crystal; symmetry; system; functional; remark; result
SnMoS5; Pmn21, #31; -; DFT (PBE); -; computed band gap 0.00 eV
MgZn2O3; Imm2, #44; +2% isotropic strain within the (001) plane; DFT (PBE); without LO-TO splitting; highest Γ-point phonon frequency 517 cm^-1